Simulation summary

HfTiIn [P4/nmm], on the lattice of HfZrIn | PBEsol (remark: without LO-TO splitting) | highest zone-center phonon: 188 cm⁻¹
V3W5 [Im-3m] | PET-MAD-S 1.6 (machine-learned potential) | formation energy: -0.12 eV per atom